Calculated properties

InAl3N4 in I-42m, tetragonal, partner: Ag(001); r2SCAN; work of adhesion at the interface with Ag(001) calculated with the r2SCAN functional: 1.02 J m-2
Sr3Al2O6 in I4/mmm, tetragonal; r2SCAN; work of adhesion at the interface with Ag(001) calculated with the r2SCAN functional: 0.30 J m-2; r2SCAN interface energy with Ag(001): 1.40 J m-2; wetting ratio W_ad/2γ with Ag(001) (r²SCAN): 0.15
cubic BN, partner: Ag(001); r2SCAN; work of adhesion at the interface with Ag(001) calculated with the r2SCAN functional: 0.19 J m-2; wetting ratio W_ad/2γ with Ag(001) (r²SCAN): 0.09; r2SCAN interface energy with Ag(001): 3.80 J m-2
YBiHf2O8 in P2, monoclinic, partner: Ag(001), face: (1 1 0); r2SCAN; work of adhesion at the interface with Ag(001) calculated with the r2SCAN functional: 1.41 J m-2
Ba7SrPb4Ti4O24 in P-43m, cubic, partner: Ag(001); r2SCAN; work of adhesion at the interface with Ag(001) calculated with the r2SCAN functional: 1.15 J m-2; wetting ratio W_ad/2γ with Ag(001) (r²SCAN): 0.58